Simulation summary

Compound, Functional, Remark, ΔE_rxn (species adsorbed separately) [eV]
CF3(a) → CF2(a) + F(a) on the Rh(211) facet, r2SCAN+rVV10//rev-vdW-DF2, not checked against measurements; the slab's lower magnetic state isn't used, -0.87